Calculated properties

When a C atom (in a molecule with no bond to the surface; bonded to 2 H, C and Ru) of intact adsorbed RuCpEt(CO)2 on amorphous SiO<sub>2</sub> with 4.1 OH groups/nm² (adsorption density 0.69 nm⁻²) is calculated with r2SCAN ΔSCF on r2SCAN+rVV10 geometries (remark: not checked against measurements; one small patch, and a learned potential made the glass; the surface is metastable, as it has a lower form), the core-level C 1s binding-energy shift (relative to C bonded to 2 H, C and Ru in gaseous RuCpEt(CO)2) is -0.59 eV, the initial-state part of the C 1s shift (relative to C bonded to 2 H, C and Ru in gaseous RuCpEt(CO)2) is 0.11 eV and the final-state (screening) part of the C 1s shift (relative to C bonded to 2 H, C and Ru in gaseous RuCpEt(CO)2) is -0.70 eV.